Calculated properties

1. clean Mo(110), reacted SiH2Cl2 (split into SiH2 (on Mo) and 2 × Cl (on Mo)), θ = 0.89 nm⁻²: r2SCAN on r2SCAN+rVV10 geometries (remark: other products may be lower) surface work function in the presence of the adsorbate 4.52 eV
2. clean Ru(0001), intact adsorbed N2, θ = 0.99 nm⁻²: r2SCAN on r2SCAN+rVV10 geometries surface work function in the presence of the adsorbate 5.09 eV